Simulation summary

Formula  Space group  System  Theory  ΔE_mix [meV/atom]  Interaction parameter Ω [eV per shared site]  Calculated density [g/cm^3]  Deviation from Vegard's law, (V − V_Vegard)/V_Vegard [%]
InP0.111Sb0.889  F-43m, #216  random-alloy phase  r²SCAN+rVV10  12.6  0.256  5.61  -0.2